Calculated properties

Compound; Case; Functional; Remark; Isotropic hyperfine interaction with the indium-115 nucleus [MHz]; Smallest-magnitude eigenvalue of the In-115 hyperfine matrix [MHz]; Intermediate-magnitude principal value of the ¹¹⁵In hyperfine tensor [MHz]; ¹¹⁵In A-tensor principal value (largest by absolute value) [MHz]
low-density non-crystalline InGaZnO4 (mass density 5.24 g/cm³); "In atom (neighbours O at 2.14, 2.15, 2.21, 2.21, 2.30 and 2.40 Å; nearest metal Ga at 3.14 Å; 4.56 Å from the defect) at an O vacancy holding one H (charge 0; as H on metal; the missing O was bonded to 2 Ga and 1 Zn; nearest metals Zn at 1.8 Å, Ga at 2.0 Å, Ga at 2.8 Å, Ga at 3.7 Å and Ga at 4.0 Å)"; r²SCAN; "not checked against measurements; a learned potential made the glass; this method's Ga and In couplings were 30 to 70% too small in two measured radicals; the isotropic part lacks core polarization; this form is never the stable one in HSE06"; 110; 107; 107; 115
amorphous In-Ga-Zn oxide (In:Ga:Zn = 2:1:2); "In atom (neighbours O at 2.03, 2.06, 2.18, 2.19 and 2.58 Å; nearest metal In at 3.18 Å; 2.13 Å from the defect) at an O vacancy with one H 3.6 Å away (charge 0; as H on metal; the missing O was bonded to 1 In, 1 Ga and 1 Zn; the metals nearest to the vacant site are In at 1.9 Å, In at 2.0 Å, In at 2.1 Å, In at 3.3 Å and In at 3.8 Å)"; HSE06 on r2SCAN geometries; "not checked against measurements; a learned potential made the glass; this method's Ga and In couplings were 30 to 70% too small in two measured radicals; the isotropic part lacks core polarization; this form is never the stable one in HSE06"; 187; 175; 178; 208